Calculated properties

A manganese-on-silicon substitution (Mn$_{Si}$) in ordered Ge$_{0.875}$Si$_{0.125}$ (space group P1, #1) (site fraction 1/4) was studied in DFT-PBEsol, where its cell spin magnetic moment equals 3 Bohr magnetons and its highest spin moment of any atom equals 3.060 Bohr magnetons.

Within r2SCAN+D3(BJ), a neutral sulfur-site vacancy (V$_{S}$) (site 2 of 5) in Hf$_{2}$Zr$_{2}$S$_{5}$Se$_{3}$ (space group P3m1, #156) (36-site supercell) (remark: doubtful: the moment doesn't fit the electron count, so bands are partly filled on this k-mesh) is found to have a cell spin magnetic moment of 1.754 Bohr magnetons and a highest spin moment of any atom of 0.254 Bohr magnetons.

the ScHfCo$_{2}$(110) surface (space group P4/mmm, #123) (6.6 Å slab) was studied in DFT-r2SCAN, where its average nearest-neighbor distance ⟨d$_{NN}$⟩ equals 2.645 angstrom, its extent of the slab's atomic coordinates along the surface normal equals 4.509 angstrom and its closest atom–atom distance equals 2.585 angstrom.

A neutral interstitial hydrogen atom (H$_{i}$) in CaInAlF$_{6}$ (space group P312, #149) (27-site supercell) was studied in DD-PBE0, where its calculated energy separation between the highest filled and lowest empty states equals 4.362 eV, its cell spin magnetic moment equals 1 Bohr magnetons and its highest spin moment of any atom equals 0.204 Bohr magnetons.

Within TM, Sr$_{4}$AlGaTe$_{8}$ (space group Pm, #6) is found to have an average DOS within approximately ±0.4 eV of the Fermi level of 0.080 states/eV per atom.

A cobalt-on-gold substitution (Co$_{Au}$) in sodium aurate (space group Cmcm, #63) (site fraction 1/8) was studied in HLE16, where its cell spin magnetic moment equals 2 Bohr magnetons and its highest spin moment of any atom equals 1.664 Bohr magnetons.

A neutral copper-on-aluminum antisite defect (Cu$_{Al}$) in L21 HfCu$_{2}$Al (32-site supercell) was studied in GAM, where its average DOS within approximately ±0.4 eV of the Fermi level equals 0.283 states/eV per atom.

A silicon-on-bismuth substitution (Si$_{Bi}$) in Cu$_{2}$BiO$_{4}$ (space group C2/c, #15) (site fraction 1/4) was studied in DFT-r2SCAN, where its cell parameter a equals 8.142 angstrom, its length of lattice vector b equals 9.865 angstrom, its unit-cell edge length c equals 5.525 angstrom, its ⟨d$_{NN}$⟩ (dopant site, 8-fold coordination) equals 2.097 angstrom and its atomic volume change ΔΩ/Ω$_{0}$ equals -5.279 %.

Within DFT-PBEsol, GaAl$_{2}$C (space group P6$_{3}$/mmc, #194) (remark: without LO-TO splitting) is found to have a maximum zone-center phonon frequency (no LO-TO splitting) of 614 cm⁻¹.

Within TM, a neutral iron-on-copper antisite defect (Fe$_{Cu}$) in FePt$_{6}$Cu (space group Fm$\bar{3}$m, #225) (32-site supercell, all Δμ = 0 relative to the elemental phases) (remark: not the ground state; doubtful: it includes the strain energy of another functional's geometry) is found to have an E$_{f}$ of -0.58 eV.

A niobium-on-lead substitution (Nb$_{Pb}$) in alpha-lead(IV) oxide (doped with 12.5% niobium) was studied in vdW-DF3-opt1, where its calculated energy separation between the highest filled and lowest empty states equals 0.000 eV.

Within r2SCAN+D3(BJ), Zn$_{6}$SiGe$_{2}$O$_{12}$ (space group P1, #1) is found to have a directionally averaged hole effective mass (harmonic mean) of 3.263 m0, a highest Γ-point phonon frequency of the simulation cell of 938.1 cm⁻¹ and a mixing enthalpy with respect to R$\bar{3}$ Zn$_{2}$SiO$_{4}$ and R$\bar{3}$ Zn$_{2}$GeO$_{4}$ of 2.971 meV/atom.

Within DFT-PBEsol, a vanadium-on-tantalum substitution (site 2 of 4) in Ta$_{4}$WC$_{2}$N$_{3}$ (space group P3m1, #156) (site fraction 1/16) is found to have an average DOS within approximately ±0.4 eV of the Fermi level of 0.304 states/eV per atom.

Within r2SCAN+D3(BJ)-ATM, a neutral aluminum-on-yttrium antisite defect (Al$_{Y}$) (6-fold site) in Y$_{3}$Al$_{2}$ (space group P4/mbm, #127) (30-site supercell) is found to have an average DOS within approximately ±0.4 eV of the Fermi level of 0.972 states/eV per atom.

Within DFT-r2SCAN, Rh$_{3}$Zn$_{2}$Al (space group Cmmm, #65) is found to have a heat of formation of -0.72 eV/atom.

Fe$_{2}$Co$_{2}$PtNi (space group P$\bar{3}$m1, #164) was studied in HSEsol, where its net magnetic moment μ equals 1.80 μ_B/atom.

Within DFT-r2SCAN, a chromium-on-aluminum substitution (Cr$_{Al}$) in magnesium aluminum oxide (space group I4$_{1}$/amd, #141) (site fraction 1/8) is found to have a cell spin magnetic moment of 3 Bohr magnetons and a highest spin moment of any atom of 2.873 Bohr magnetons.

Within DFT (LDA), the PtAu$_{5}$Ag$_{4}$(101) surface (space group P4/mmm, #123) (11.3 Å slab) (remark: doubtful) is found to have an average DOS within approximately ±0.2 eV of the Fermi level of 0.428 states/eV per atom.

Within MACE-MPA-0 (machine-learned potential), a neutral titanium-site vacancy (V$_{Ti}$) (next to 3 Ti, 12 Zn and 1 Zr) in ordered Zr$_{0.25}$Ti$_{0.75}$Zn$_{2}$ (space group P3m1, #156) (36-site supercell, all Δμ = 0 relative to the elemental phases) is found to have an E$_{f}$ of 1.98 eV.

the Ge$_{3}$Si$_{2}$C(11$\bar{2}$0) surface (space group P3m1, #156) (7.4 Å slab) was studied in DFT-PBEsol, where its surface energy per unit area equals 0.95 J m⁻².

the W$_{2}$MoVO$_{8}$(010) surface (space group Cmm2, #35) (6.8 Å slab) was studied in DFT-PBEsol, where its E$_{vac}$ − E$_{F}$ equals 5.52 eV.

Within PET-OMat-S (machine-learned potential), Fe$_{3}$Al$_{5}$ (space group P4/mmm, #123) is found to have a polycrystalline shear modulus in the Voigt-Reuss-Hill approximation of 104.3 GPa, a modulus of elasticity (Hill average) of 253.8 GPa, a single-crystal elastic constant C11 of 267.6 GPa, a single-crystal elastic constant C12 of 102.2 GPa, a single-crystal elastic constant C13 of 99.20 GPa and a single-crystal elastic constant C33 of 214.8 GPa.

Within DFT (LDA), a hafnium-on-tantalum substitution (Hf$_{Ta}$) (11-fold site) in TaRuB (space group Pmma, #51) (site fraction 1/12) (remark: doubtful: the cells may differ in a second way, such as a distortion that only some of them made, so their differences needn't come from the stated change) is found to have an average DOS within approximately ±0.4 eV of the Fermi level of 0.467 states/eV per atom.

Within DFT-HSE06, the ZrMnP(010) surface (space group Pnma, #62) (3.6 Å slab) (remark: doubtful: the result may owe much to the strain of another method's geometry) is found to have a highest spin moment of any atom of 3.523 Bohr magnetons.